Simulation summary

At the GGA-PBEsol level, rhombohedral InAl6N7 in R-3m (pressurized to 6 GPa) shows an atomic volume of 8.7 A^3/atom.

According to GGA-PBE, Cd2SeTe in R3m (-2.4% biaxial strain in the (0001) plane) (remark: without LO-TO splitting) has a maximum zone-center phonon frequency (no LO-TO splitting) of 167 cm⁻¹.